{"compound": "VCoP", "space_group": "Pnma, No. 62", "method": "r2SCAN", "formation enthalpy [eV/atom]": -0.84}
{"compound": "Y2GaVO6", "space_group": "P2_1/c, No. 14", "method": "r2SCAN", "formation enthalpy [eV/atom]": -3.15}
{"compound": "W3TeF16", "space_group": "P-1", "system": "no spin", "method": "r2SCAN+rVV10", "formation enthalpy [eV/atom]": -2.69}
{"compound": "La3SbTe2", "space_group": "P-3m1, No. 164", "method": "r2SCAN+rVV10", "formation enthalpy [eV/atom]": -1.76}
{"compound": "NaAuIn3Sn", "space_group": "Cmcm", "method": "r2SCAN", "formation enthalpy [eV/atom]": -0.24}
{"compound": "PtInSn", "space_group": "F-43m", "method": "r2SCAN+rVV10", "formation enthalpy [eV/atom]": -0.56}
{"compound": "Zr3Be2Si2Bi2", "space_group": "P-3m1, No. 164", "method": "r2SCAN", "formation enthalpy [eV/atom]": -0.58}
{"compound": "SrAl2Te2S2", "space_group": "R-3m", "method": "r2SCAN", "formation enthalpy [eV/atom]": -1.27}
{"compound": "CdZnGa3As3Se2", "space_group": "Cm, No. 8", "method": "r2SCAN+rVV10", "formation enthalpy [eV/atom]": -0.55}
{"compound": "HfNi3", "space_group": "P6_3/mmc, No. 194", "method": "r2SCAN", "formation enthalpy [eV/atom]": -0.49}
{"compound": "AgSb2Se6", "space_group": "P-31m, No. 162", "method": "r2SCAN+rVV10", "formation enthalpy [eV/atom]": -0.09}
{"compound": "W(NH3)O3", "space_group": "Pc, No. 7", "method": "r2SCAN+rVV10", "formation enthalpy [eV/atom]": -1.40}
{"compound": "Gd3CuO6", "space_group": "P-1, No. 2", "method": "HSE06", "formation enthalpy [eV/atom]": -2.77}
{"compound": "Ti2Bi2N", "space_group": "R-3m", "method": "r2SCAN+rVV10", "formation enthalpy [eV/atom]": -0.88}
{"compound": "HfTaC2", "space_group": "I41/amd", "method": "r2SCAN", "formation enthalpy [eV/atom]": -0.92}
{"compound": "MgRhAl", "space_group": "I4mm", "method": "PBEsol", "formation enthalpy [eV/atom]": -0.59}
{"compound": "MgTiTeO6", "space_group": "P312, No. 149", "method": "r2SCAN", "formation enthalpy [eV/atom]": -2.28}
{"compound": "Lu2Si2O7", "space_group": "C2/m", "method": "r2SCAN", "formation enthalpy [eV/atom]": -3.47}
{"compound": "Mn3Fe3Si2", "space_group": "R3m, No. 160", "method": "r2SCAN", "formation enthalpy [eV/atom]": -0.20}
{"compound": "ZrNiAu2", "space_group": "Pmmn, No. 59", "method": "r2SCAN", "formation enthalpy [eV/atom]": -0.46}
{"compound": "Ni3CuGaGe", "space_group": "P-6m2, No. 187", "method": "r2SCAN", "formation enthalpy [eV/atom]": -0.17}
{"compound": "CoIrAl2", "space_group": "Fm-3m, No. 225", "method": "r2SCAN", "formation enthalpy [eV/atom]": -0.82}
{"compound": "SrLaN3", "space_group": "Cmcm, No. 63", "method": "r2SCAN", "formation enthalpy [eV/atom]": -0.90}
{"compound": "NaNi2SbAs2", "space_group": "P6_3/mmc, No. 194", "method": "r2SCAN", "formation enthalpy [eV/atom]": -0.29}